First-principles data

Formula  Space group  System  Theory  Margin from the conduction edge up to the lowest empty d level by G0W0 from r2SCAN [eV]
pseudobrookite ferric titanate  -  start: r²SCAN  spin-polarised G₀W₀@r²SCAN  0.00
HfNbO4  I41md  start: r²SCAN  spin-polarised G₀W₀@r²SCAN  0.00